DFT results

At the r2SCAN meta-GGA level, K(HF)(H₂PO₄) (P2₁/c) shows a bulk/shear modulus ratio of 1.46, a speed of sound (longitudinal) of 4.04 km s⁻¹, a S-wave velocity VS of 2.42 km s⁻¹, an average elastic wave velocity vm of 2.68 km s⁻¹, a θ_Debye of 355 K and a lower limit of lattice thermal conductivity of 0.98 W m-1 K-1.